| compound | system | method | remark | thermochemical threshold energy at 0 K [eV] |
|---|---|---|---|---|
| dissociative ionization of gas-phase Mg(OH)(Me-amd) via e⁻ + Mg(OH)(Me-amd) → Mg(OH) + Me-amd⁺ (rearranged isomer) + 2 e⁻ | Me-amd: N,N'-dimethylacetamidinato | ωB97M-V//ωB97X-D3(BJ) | not checked against measurements | 12.55 |
| dissociative ionization of gas-phase NbF3Cl2 by electron impact to give NbF2Cl2⁺ + F + 2e⁻ | - | CCSD(T)//ωB97X-D3(BJ) | not checked against measurements | 12.92 |
| gas-phase dissociative electron attachment e⁻ + TeMe(OSiMe3) → TeMe⁻ + OSiMe3 | - | r2SCAN-D4//ωB97X-D3(BJ) | not checked against measurements | 0.97 |
| formation of [SbCl2]⁻ together with rearranged [NiPr2]⁺ by electron impact on SbCl2(NiPr2)(g) | - | r2SCAN-D4//ωB97X-D3(BJ) | not checked against measurements; a ground state's spin is unsure | 5.17 |
| gas-phase dissociative electron attachment e⁻ + SnMe3(OSiH3) → SnMe3⁻ + SiH3O | - | CCSD(T)//ωB97X-D3(BJ) | not checked against measurements | 2.89 |
| gas-phase dissociative electron attachment e⁻ + AsMe2(tBu) → AsMe2⁻ + tBu | - | r2SCAN-D4//ωB97X-D3(BJ) | not checked against measurements | 1.56 |
| the gas-phase dissociative electron attachment e⁻ + MnBr(CO)3 → Mn(CO)3 + Br⁻ | - | CCSD(T)//ωB97X-D3(BJ) | not checked against measurements; some of this molecule's thresholds have a large triples correction; spin-contaminated | 0.72 |
| the gas-phase dissociative electron attachment e⁻ + Pt(OH)(dmap) → Pt(OH) + dmap⁻ | dmap: 1-dimethylamino-2-propoxo | B2GP-PLYP-D3(BJ)//ωB97X-D3(BJ) | not checked against measurements | 2.50 |
| the gas-phase dissociative ionization e⁻ + HfCl4(NCMe) → HfCl4⁺ + MeCN + 2 e⁻ | NCMe: acetonitrile | CCSD(T)//ωB97X-D3(BJ) | not checked against measurements | 12.25 |
| the gas-phase dissociative electron attachment e⁻ + Cr(CO)4(N2) → Cr(CO)4⁻ + N2 | - | PBE0-D3(BJ)//ωB97X-D3(BJ) | not checked against measurements | -0.85 |
| the gas-phase dissociative ionization e⁻ + Zr(GeH3)(NMe2)3 → Zr(GeH3)(NMe2)2 + NMe2⁺ (rearranged) + 2 e⁻ | - | ωB97M-V//ωB97X-D3(BJ) | not checked against measurements | 9.80 |
| gas-phase dissociative ionization e⁻ + Hf(NH2)(NMe2)2 → Hf(NH2)(NMe2) + NMe2⁺ (rearranged) + 2 e⁻ | - | PBE0-D3(BJ)//ωB97X-D3(BJ) | not checked against measurements | 9.70 |